{"compound": "Bi2VSbO8", "space_group": "I-4", "method": "r²SCAN", "remark": "doubtful: the cell and its end members may not have kept one structure", "mixing enthalpy with respect to I41/a BiVO4 and I41/a BiSbO4 [meV/atom]": 12.65}